Calculated properties

We ran transition-state theory on r2SCAN+rVV10 with PBEsol's prefactor on Cu adatom on Ni(2 ML)/Cu(100), pseudomorphic (remark: not checked against measurements; the added element's arrangement is assumed) and found that its per-path rate constant for hopping in the lowest-barrier direction at 25 °C is 100 s⁻¹, its per-path rate constant for hopping in the lowest-barrier direction at 100 °C is 13000 s⁻¹, its per-path rate constant for hopping in the lowest-barrier direction at 250 °C is 3.5e+06 s⁻¹ and its per-path rate constant for hopping in the lowest-barrier direction at 400 °C is 7.6e+07 s⁻¹.
We ran transition-state theory on PBEsol with r2SCAN+rVV10's prefactor on an isolated Ru adatom on one W layer pseudomorphic with Mo(110) (remark: not checked against measurements; the added element's arrangement is assumed) and found that its per-path rate constant for hopping in the lowest-barrier direction at 25 °C is 0.0040 s⁻¹, its per-path rate constant for hopping in the lowest-barrier direction at 100 °C is 3.5 s⁻¹, its per-path rate constant for hopping in the lowest-barrier direction at 250 °C is 8000 s⁻¹ and its per-path rate constant for hopping in the lowest-barrier direction at 400 °C is 580000 s⁻¹.
We ran transition-state theory on RPBE with r2SCAN+rVV10's prefactor on one Ru adatom on Ru(0001) with substitutional W at x = 0.25 in the first atomic layer (remark: not checked against measurements; the added element's arrangement is assumed) and found that its per-path rate constant for hopping in the lowest-barrier direction at 25 °C is 38 s⁻¹, its per-path rate constant for hopping in the lowest-barrier direction at 100 °C is 6200 s⁻¹, its per-path rate constant for hopping in the lowest-barrier direction at 250 °C is 2.1e+06 s⁻¹ and its per-path rate constant for hopping in the lowest-barrier direction at 400 °C is 5.2e+07 s⁻¹.
When a single Cu atom adsorbed on W(211) is calculated with transition-state theory on PBEsol (remark: the same calculation in r2SCAN+rVV10 missed its lab check on barriers), the per-path rate constant for hopping in the lowest-barrier direction at 25 °C is 1.8e+06 s⁻¹, the per-path rate constant for hopping in the lowest-barrier direction at 100 °C is 3e+07 s⁻¹, the per-path rate constant for hopping in the lowest-barrier direction at 250 °C is 7.4e+08 s⁻¹ and the per-path rate constant for hopping in the lowest-barrier direction at 400 °C is 4.4e+09 s⁻¹.
When an isolated Cu adatom on one Ru layer pseudomorphic with Rh(111) is calculated with transition-state theory on r2SCAN+rVV10 with PBEsol's prefactor (remark: not checked against measurements; the program warned about an electronic state; the slab's magnetism may be an artefact; the added element's arrangement is assumed), the per-path rate constant for hopping in the lowest-barrier direction at 25 °C is 2e+10 s⁻¹ and the per-path rate constant for hopping in the lowest-barrier direction at 100 °C is 5.1e+10 s⁻¹.
When an isolated Ir adatom on Ir(111) biaxially stretched by 1.5% is calculated with transition-state theory on PBEsol with r2SCAN+rVV10's prefactor (remark: not checked against measurements), the per-path rate constant for hopping in the lowest-barrier direction at 25 °C is 1200 s⁻¹, the per-path rate constant for hopping in the lowest-barrier direction at 100 °C is 94000 s⁻¹, the per-path rate constant for hopping in the lowest-barrier direction at 250 °C is 1.3e+07 s⁻¹ and the per-path rate constant for hopping in the lowest-barrier direction at 400 °C is 2.1e+08 s⁻¹.
We ran transition-state theory on rev-vdW-DF2 with r2SCAN+rVV10's prefactor on a single Ag atom adsorbed on clean TiN(100) (remark: the same calculation in r2SCAN+rVV10 missed its lab check on barriers; the program warned about an electronic state; only a scale, as the barrier is under 3 kT) and found that its per-path rate constant for hopping in the lowest-barrier direction at 25 °C is 4.5e+11 s⁻¹, its per-path rate constant for hopping in the lowest-barrier direction at 100 °C is 5.7e+11 s⁻¹, its per-path rate constant for hopping in the lowest-barrier direction at 250 °C is 7.4e+11 s⁻¹ and its per-path rate constant for hopping in the lowest-barrier direction at 400 °C is 8.5e+11 s⁻¹.
When an isolated Cu adatom on Co(0001) whose top layer contains Ga at a fraction of 1/4 is calculated with transition-state theory on RPBE (remark: not checked against measurements; the added element's arrangement is assumed), the per-path rate constant for hopping in the lowest-barrier direction at 25 °C is 3.9e+06 s⁻¹, the per-path rate constant for hopping in the lowest-barrier direction at 100 °C is 5.3e+07 s⁻¹, the per-path rate constant for hopping in the lowest-barrier direction at 250 °C is 1e+09 s⁻¹ and the per-path rate constant for hopping in the lowest-barrier direction at 400 °C is 5.3e+09 s⁻¹.